DFT results

Ti3Mo (space group Cmmm) by EAM (force field) → shear modulus (Hill average) 53.41 GPa, Young's modulus (Hill average) 141.5 GPa, Poisson's ratio (Hill average) 0.325, longitudinal speed of sound in a polycrystal 5.945 km/s, transverse speed of sound in a polycrystal 3.029 km/s, elastic Debye temperature 392.4 K; vs experiment: Ti0.75Mo0.25 (alloy, bcc (β), Im-3m): Debye temperature 320 K (calorimetric, low-temperature specific heat)
AlCoRuNi (space group Pmmm) by hybrid DFT (HSE06) → calculated band gap 0.00 eV